Relaxed structures from a DFT study of Rh(cod)Cp adsorbed on Rh(111) precovered with 7.6 O per nm²

They can include metastable forms and reference structures, such as a clean host or a free molecule. Learned potentials proposed many of the starting structures, and made any amorphous part.

A slab (C13H17O12Rh101), relaxed in rev-vdW-DF2 with the first 50 atoms held:
143
Lattice="13.4753 0 0 -6.7377 11.67 0 0 0 27.5" pbc="T T F"
Rh 0 1.556 6
Rh 2.695 1.556 6
Rh 5.39 1.556 6
Rh 8.085 1.556 6
Rh 10.78 1.556 6
Rh -1.347 3.89 6
Rh 1.348 3.89 6
Rh 4.043 3.89 6
Rh 6.738 3.89 6
Rh 9.433 3.89 6
Rh -2.695 6.224 6
Rh 0 6.224 6
Rh 2.695 6.224 6
Rh 5.39 6.224 6
Rh 8.085 6.224 6
Rh -4.043 8.558 6
Rh -1.347 8.558 6
Rh 1.348 8.558 6
Rh 4.043 8.558 6
Rh 6.738 8.558 6
Rh -5.39 10.892 6
Rh -2.695 10.892 6
Rh 0 10.892 6
Rh 2.695 10.892 6
Rh 5.39 10.892 6
Rh 1.348 0.778 8.2
Rh 4.043 0.778 8.2
Rh 6.738 0.778 8.2
Rh 9.433 0.778 8.2
Rh 12.128 0.778 8.2
Rh 0 3.112 8.2
Rh 2.695 3.112 8.2
Rh 5.39 3.112 8.2
Rh 8.085 3.112 8.2
Rh 10.78 3.112 8.2
Rh -1.347 5.446 8.2
Rh 1.348 5.446 8.2
Rh 4.043 5.446 8.2
Rh 6.738 5.446 8.2
Rh 9.433 5.446 8.2
Rh -2.695 7.78 8.2
Rh 0 7.78 8.2
Rh 2.695 7.78 8.2
Rh 5.39 7.78 8.2
Rh 8.085 7.78 8.2
Rh -4.043 10.114 8.2
Rh -1.347 10.114 8.2
Rh 1.348 10.114 8.2
Rh 4.043 10.114 8.2
Rh 6.738 10.114 8.2
Rh 2.704 0.004 10.341
Rh 9.444 2.34 10.341
Rh -0.003 4.665 10.347
Rh -2.695 9.345 10.339
Rh 5.383 9.336 10.306
Rh 5.402 0.009 10.36
Rh 8.075 0.004 10.384
Rh 13.465 0.008 10.374
Rh 1.348 2.345 10.365
Rh 4.037 2.337 10.405
Rh 6.74 2.319 10.389
Rh 12.124 2.337 10.406
Rh 2.693 4.657 10.395
Rh 5.398 4.66 10.354
Rh 8.072 4.671 10.387
Rh 10.776 4.669 10.398
Rh -1.342 6.995 10.354
Rh 1.344 7 10.406
Rh 4.027 7.001 10.367
Rh 6.725 7.006 10.386
Rh 9.419 6.991 10.374
Rh -0.012 9.328 10.38
Rh 2.693 9.336 10.38
Rh 8.076 9.338 10.374
Rh 4.041 11.658 10.378
Rh 5.401 6.222 12.539
Rh 10.819 1.505 12.576
Rh 2.658 1.563 12.579
Rh 9.425 3.922 12.564
Rh -2.784 6.242 12.622
Rh 8.018 6.232 12.629
Rh 2.709 6.308 12.64
Rh -1.385 8.531 12.559
Rh -4.074 8.611 12.551
Rh 1.331 8.564 12.564
Rh 4.072 8.572 12.578
Rh 6.763 8.559 12.556
Rh 5.393 10.837 12.581
Rh -5.336 10.869 12.56
Rh -2.69 10.89 12.559
Rh -0.037 1.464 12.657
Rh 5.37 1.484 12.678
Rh 8.127 1.557 12.711
Rh -1.428 3.844 12.685
Rh 1.355 3.888 12.714
Rh 4.019 3.868 12.671
Rh 6.742 3.889 12.666
Rh -0.014 6.263 12.694
Rh -0.04 10.879 12.703
Rh 2.691 10.858 12.662
O -2.753 7.883 13.85
O 1.406 0.688 13.861
O 9.563 0.771 13.88
O -0.06 3.037 13.859
O 5.368 3.064 13.884
O 8.166 3.19 13.879
O -1.45 5.454 13.854
O 1.373 5.516 13.871
O 4.114 5.539 13.851
O 5.44 9.288 13.866
O 1.326 10.007 13.895
O -1.464 11.579 13.94
H 8.516 7.36 14.534
C 8.006 6.381 14.796
H 5.94 7.211 15.283
H 9.845 5.188 15.415
H -4.292 10.206 15.369
C 8.822 5.489 15.636
C 6.759 6.55 15.563
H 7.05 9.498 16.152
H -2.448 7.551 16.402
H -2.215 9.886 16.353
C -4.352 10.183 16.47
C 8.03 5.012 16.71
C 6.762 5.659 16.662
Rh 8.415 7.295 16.819
C 7.899 9.376 16.839
H -4.481 11.239 16.776
C -3.038 9.598 17.024
C -3.082 8.081 17.122
H 5.942 5.513 17.361
H 8.346 4.285 17.454
H -2.798 10.027 18.009
C 7.618 8.849 18.118
C -3.476 7.361 18.273
H 6.576 8.582 18.323
H -3.081 6.343 18.375
H -4.478 10.072 19.227
C -4.987 9.104 19.339
C -3.965 7.975 19.565
H 9.037 7.176 20.157
H -3.108 8.337 20.166
H 7.846 9.197 20.227

A slab (O12Rh100), relaxed in rev-vdW-DF2 with the first 50 atoms held:
112
Lattice="13.4753 0 0 -6.7377 11.67 0 0 0 27.5" pbc="T T F"
Rh 0 1.556 6
Rh 2.695 1.556 6
Rh 5.39 1.556 6
Rh 8.085 1.556 6
Rh 10.78 1.556 6
Rh -1.347 3.89 6
Rh 1.348 3.89 6
Rh 4.043 3.89 6
Rh 6.738 3.89 6
Rh 9.433 3.89 6
Rh -2.695 6.224 6
Rh 0 6.224 6
Rh 2.695 6.224 6
Rh 5.39 6.224 6
Rh 8.085 6.224 6
Rh -4.043 8.558 6
Rh -1.347 8.558 6
Rh 1.348 8.558 6
Rh 4.043 8.558 6
Rh 6.738 8.558 6
Rh -5.39 10.892 6
Rh -2.695 10.892 6
Rh 0 10.892 6
Rh 2.695 10.892 6
Rh 5.39 10.892 6
Rh 1.348 0.778 8.2
Rh 4.043 0.778 8.2
Rh 6.738 0.778 8.2
Rh 9.433 0.778 8.2
Rh 12.128 0.778 8.2
Rh 0 3.112 8.2
Rh 2.695 3.112 8.2
Rh 5.39 3.112 8.2
Rh 8.085 3.112 8.2
Rh 10.78 3.112 8.2
Rh -1.347 5.446 8.2
Rh 1.348 5.446 8.2
Rh 4.043 5.446 8.2
Rh 6.738 5.446 8.2
Rh 9.433 5.446 8.2
Rh -2.695 7.78 8.2
Rh 0 7.78 8.2
Rh 2.695 7.78 8.2
Rh 5.39 7.78 8.2
Rh 8.085 7.78 8.2
Rh -4.043 10.114 8.2
Rh -1.347 10.114 8.2
Rh 1.348 10.114 8.2
Rh 4.043 10.114 8.2
Rh 6.738 10.114 8.2
Rh 2.704 0.004 10.341
Rh 9.446 2.338 10.342
Rh -0.002 4.666 10.346
Rh -2.696 9.345 10.345
Rh 5.383 9.339 10.308
Rh 5.4 0.007 10.359
Rh 8.074 0.004 10.382
Rh 13.468 0.007 10.374
Rh -1.349 2.336 10.402
Rh 1.348 2.346 10.363
Rh 4.037 2.336 10.4
Rh 6.741 2.318 10.388
Rh -2.695 4.669 10.396
Rh 2.693 4.658 10.393
Rh 5.395 4.659 10.353
Rh 8.077 4.662 10.368
Rh -1.341 6.997 10.357
Rh 1.344 7.001 10.399
Rh 4.026 7.002 10.365
Rh 6.722 7.009 10.368
Rh 9.427 6.996 10.362
Rh -0.012 9.328 10.377
Rh 2.693 9.337 10.377
Rh 8.074 9.343 10.379
Rh 4.041 11.66 10.374
Rh 8.015 6.245 12.527
Rh 10.819 1.506 12.574
Rh 2.659 1.565 12.578
Rh 9.423 3.937 12.571
Rh -2.8 6.242 12.64
Rh 5.423 6.229 12.553
Rh 2.712 6.31 12.634
Rh -1.388 8.527 12.568
Rh 6.778 8.537 12.587
Rh -4.086 8.597 12.58
Rh 1.332 8.566 12.563
Rh 4.068 8.571 12.575
Rh 5.393 10.845 12.578
Rh -5.333 10.867 12.564
Rh -2.692 10.888 12.561
Rh -0.037 1.467 12.654
Rh 5.371 1.489 12.67
Rh 8.129 1.57 12.714
Rh -1.428 3.845 12.679
Rh 1.357 3.893 12.715
Rh 4.023 3.869 12.665
Rh 6.742 3.899 12.675
Rh -0.007 6.264 12.689
Rh -0.036 10.877 12.698
Rh 2.688 10.863 12.661
O -0.058 3.039 13.85
O -1.439 5.455 13.835
O 4.124 5.542 13.831
O -2.76 7.881 13.846
O 5.44 9.3 13.833
O 1.409 0.691 13.85
O 9.561 0.777 13.873
O 5.366 3.064 13.874
O 8.171 3.217 13.877
O 1.378 5.519 13.867
O 1.327 10.009 13.887
O -1.458 11.585 13.917
